Calculated properties

crystal, space group, system, method, remark, result, lab value
ordered Rb0.75K0.25I, "Cmmm, No. 65", -1% biaxial strain in the (001) plane, GGA-PBEsol, -, "energy relative to the unstrained cell 0.592 meV/atom; mean in-plane stress, positive in tension -0.205 GPa", -
Na2HgSiS4, "I-42m, No. 121", -3% uniaxial strain along [110], PET-OMAD-S (machine-learned potential), -, lowest optical phonon at the zone centre (negative if imaginary) 32.32 cm⁻¹, -
ordered CdS0.625Te0.375, "P3m1, No. 156", -, r²SCAN, doubtful, lattice thermal conductivity along the c axis at 300 K 2.072 W/(m K), -
CaBi, "P63/mmc, No. 194", -, BEEF-vdW, -, volume 36.4 Å³/atom, -
Nb2V3Fe, "R-3m, No. 166", +3% biaxial strain in the (0001) plane, GGA-PBEsol, -, volume 14.5 Å³/atom, -
IrAgCuAl, "F-43m, No. 216", -, HSE, -, bulk modulus 173 GPa, -
zinc-blende AlP, F-43m, +2.4% uniaxial strain along [111], LC-ωPBE, -, calculated smallest direct gap 8.740 eV, "unstrained AlP (F-43m): smallest direct gap 3.6 eV (298 K, at zone centre)"
Ca2Br3F, "Pn-3m, No. 224", -, r2SCAN+D3(BJ)-ATM, -, hole mass (harmonic mean over directions) 0.710 m_e; highest zone-centre vibration of the computed cell 247.5 cm⁻¹, -
ordered Cd0.4Zn0.6S0.4Se0.6, "Imm2, No. 44", +1% biaxial strain in the (001) plane, r²SCAN, -, longest distance from Se to its first shell of neighbours 2.632 Å; strain normal to the (001) plane -1.276 %, -
BaLa2O3, "P-3m1, No. 164", -, r²SCAN, -, calculated band gap 0.00 eV, -
ordered CdS0.25Se0.5Te0.25, "C2/m, No. 12", -, HSE, -, volume 23.7 Å³/atom, -
O3-sodium cobalt oxide, -, -, r²SCAN, -, volume 9.3 Å³/atom, -